{"formula": "4H-silicon carbide", "sg": "P6₃mc", "case": "(Cl_C–As_Si) defect complex, 4H polytype, charge +1, spin 1/2, on the hexagonal site of C and the hexagonal site of Si, about Cs symmetry, nucleus: As with 3 C at 1.91 Å and 3 Si at 2.51 Å, part of the defect, 4.23 Å from the atom with the most spin", "xc": "PBEsol on HSE06 geometries", "remark": "rough, as it's sensitive to the k-mesh; the isotropic part lacks core polarization; in a test radical the isotropic part was over 25% off the all-electron value", "⁷⁵As isotropic hfcc [MHz]": 12.3, "b(⁷⁵As) (anisotropic hf term, A∥ = a + 2b) [MHz]": 0.29}